Formula & Symmetry & Method & Calculated E$_{g}$ [eV] \\
\hline
trigonal YPd$_{2}$AgGa$_{2}$ & P$\bar{3}$m1 & r2SCAN & 0.00 \\
orthorhombic RbPtNp$_{2}$S$_{4}$ & Cmcm & HSE06 & 0.00 \\